Computed values

Q: What does r2SCAN + T-matrix and Boltzmann transport give for Cd on Si's site in 4H-SiC (P63mc) (4H polytype, hexagonal (h) Si site, charge -2, no free-carrier scattering, averaged over directions) (remark: this method missed its lab check on dopants that give free carriers; the defect's scattering is probably a little low)?
A: The defect concentration for a 10% reduction in lattice thermal conductivity at 300 K is 1.2e+18 per cm³ and the defect concentration for a 50% reduction in lattice thermal conductivity at 300 K is 4.6e+19 per cm³.

Task: estimate the r2SCAN + Boltzmann transport with a constant mean free path result for ScAgGe (P-62m, No. 189) (r2SCAN lattice parameters and atomic positions) (remark: not checked against measurements).
Answer: transverse orbital magnetoresistance ratio averaged over three axes for field times mean free path of 100 T nm 2.9 %, transverse orbital magnetoresistance ratio averaged over three axes for field times mean free path of 1000 T nm 120 %, ordinary (orbital) longitudinal magnetoresistance averaged over three axes at a field–mean-free-path product of 100 T nm 1.1 % and ordinary (orbital) longitudinal magnetoresistance averaged over three axes at a field–mean-free-path product of 1000 T nm 22 %

Task: estimate the r2SCAN+rVV10 result for the reaction H* + H* → H2(g) (recombinative desorption) at neighbouring atoms of two dimers in one row (Si-H and Si-H) on hydrogen-terminated Si(001)-2×1 surface, in-plane strain +3.0% (positive = tensile) (surface supercell of 2.51 nm²) (remark: not checked against measurements).
Answer: reaction energy with products at infinite separation 2.26 eV, reaction energy to the adsorbed products, before desorption 2.22 eV and energy required to desorb the gaseous product 0.04 eV

Q: What does HSE06 on r2SCAN+rVV10 geometries give for a vacuum-separated Hf0.5Zr0.5O2 (001) slab containing 2 cation planes and constructed from the non-centrosymmetric orthorhombic structure (space group Pca2_1) (P along c, Hf and Zr ordered on alternate planes, F⁻ adsorption on the positive side and F-for-O substitution on the negative side, 1 of each per 26 Å²) (remark: not checked against measurements; it may have no barrier to the lower form; only metastable; the k-mesh can miss a band edge)?
A: The electron affinity from the bulk CBM at the positive polar surface is 2.83 eV and the χ (bulk CBM, P⁻ surface) is 2.79 eV.